Computed values

Within DFT (r2SCAN), an O atom (bonded to 1 In and 2 Ga at 1.88 to 2.12 Å) in a-InGaZnO₄ at a low density of 5.53 g/cm³ (undefected host, quenched structure no. 6) (remark: such values missed their lab check; a learned potential made the glass) is found to have a ¹⁷O quadrupole coupling constant (C_Q) of 5.37 MHz and an asymmetry parameter η of the electric field gradient tensor of 0.44.